Calculated properties

## K₂CaCd₂Te₄ (C2/m, monoclinic)
GGA-PBEsol results
lowest ω_opt(Γ) (< 0 if imaginary): 39.31 cm^-1

## Ge2TiCl8 (C2/m)
LDA results
lowest ω_opt(Γ) (< 0 if imaginary): -29.45 cm^-1

## In₂GeBr₂I₂ (C2/m, monoclinic)
SevenNet-l3i5 (machine-learned potential) results
lowest ω_opt(Γ) (< 0 if imaginary): -82.38 cm^-1

## Mg₂Zn₂Se₃Te (R3m, rhombohedral)
r²SCAN results
lowest ω_opt(Γ) (< 0 if imaginary): 39.39 cm^-1

## MgCd₄Hg₃Te₈ (P3m1, trigonal)
r²SCAN results
lowest ω_opt(Γ) (< 0 if imaginary): 12.77 cm^-1
average κL at 300 K: 1.386 W/(m K)
in-plane (⊥ c) lattice thermal conductivity at 300 K: 1.506 W/(m K)
κph ∥ c at 300 K: 1.145 W/(m K)
Tr(κL)/3 at 300 K with zero isotopic mass variance: 1.396 W/(m K)

## Hf2MnRh (P4/mmm), -0.8% uniaxial strain along [110]
SevenNet-l3i5 (machine-learned potential) results
lowest ω_opt(Γ) (< 0 if imaginary): 28.18 cm^-1

## CrCo₂ (P6₃/mmc, hexagonal)
SG4 results
lowest ω_opt(Γ) (< 0 if imaginary): 87.17 cm^-1

## MgLaNi₂Bi₂ (P3̄m1, trigonal)
GGA-PBEsol results
lowest ω_opt(Γ) (< 0 if imaginary): 57.37 cm^-1

## ZrTiTe₄ (C2/m, monoclinic), uniaxial strain ε = +2.4% along [100]
rVV10 results
lowest ω_opt(Γ) (< 0 if imaginary): 49.53 cm^-1

## Mg₂ScPd₃ (P4/mmm, tetragonal), uniaxial strain ε = -1.5% along [110]
r²SCAN results
lowest ω_opt(Γ) (< 0 if imaginary): 84.35 cm^-1

## In₃Ga₃SSe₅ (Cm, monoclinic), biaxial ε∥ = +1%, (001) plane
SevenNet-0+D3(BJ) (machine-learned potential) results
lowest ω_opt(Γ) (< 0 if imaginary): 34.38 cm^-1

## Nb₂Ti₃Ir (R3̄m, rhombohedral), with the lattice vectors of Zr₂Ti₃Ir
GGA-PBEsol results
lowest ω_opt(Γ) (< 0 if imaginary): 62.18 cm^-1